Simulation summary

Zn3SnSe3Te in R3m by r2SCAN → density of states N(E) averaged over approximately E_F ± 0.2 eV 0.168 states/eV per atom
PtZrSSe3 in P3m1, (0001) biaxial strain, ε = +1.5% by HSE06+D3(BJ) → calculated minimum direct band gap 0.846 eV, strain energy 5.497 meV atom⁻¹, ⟨σ_∥⟩ (tension positive) 2.600 GPa
HfTi2Sr3O9 in P-3m1 by HSE06 → V/N 12.5 Å3/atom
AlLuB2O6 in R-3 by PET-OMAD-S (machine-learned potential) → Voigt–Reuss–Hill shear modulus 82.00 GPa, Hill-averaged Young's modulus 209.1 GPa, second-order elastic constant C11 333.3 GPa, second-order elastic constant C12 102.9 GPa, second-order elastic constant C13 95.08 GPa, second-order elastic constant C33 192.2 GPa
P2Te2SeS in P-1 by HSE06 → calculated minimum direct band gap 1.178 eV
InZrSc2 in Pmm2 by r2SCAN → resistivity ρ at 300 K 46.3 uOhm cm
AlCrMnW in F-43m by LDA → net spin moment 0.43 Bohr magnetons per atom
ZnFe6Ge in P4/mmm by r2SCAN → V/N 12.0 Å3/atom
Pb3GeS3Se in Pmmm by PBEsol → ΔE_f -0.44 eV/atom
TiMn2Mg2 in I4/mmm by MACE-MPA-0 (machine-learned potential) (remark: without LO-TO splitting) → highest optical phonon frequency at Γ 200 cm⁻¹
TlPbKBr6 in P312 by SevenNet-l3i5+D3(BJ) (machine-learned potential) → ΔE_f -1.12 eV/atom
PbAl4Ni in P4/mmm by HSE06 (remark: without LO-TO splitting) → highest optical phonon frequency at Γ 315 cm⁻¹
HfZrNb2Ge2 in I4mm by mBEEF → ΔE_f -0.71 eV/atom
PtSn2S4Se2 in P3m1 by r2SCAN+rVV10 → calculated minimum direct band gap 1.627 eV
ordered TaSi1.5Ge0.5C2 in I-4m2 by r2SCAN → ΔE_f 0.21 eV/atom
ordered GaAs0.5Sb0.5 in Cm, uniaxial [100] strain of -1.5% by r2SCAN → strain energy 2.129 meV atom⁻¹, axial stress under uniaxial loading (tensile positive) -1.778 GPa